Crystal; Theory; Remark; Schottky barrier to the conduction band [eV]; Schottky barrier to the valence band [eV]
TaPt2 on CdZnTe2(001); r2SCAN with HSE06 band edges; this method failed its lab check; 0.80; 0.67
orthorhombic Co2Si (001)/hexagonal CuAlO2 (11-20) contact; r2SCAN+rVV10 with HSE06 band edges; this method failed a lab check: a barrier's change between two metals on one substrate; 2.09; 1.41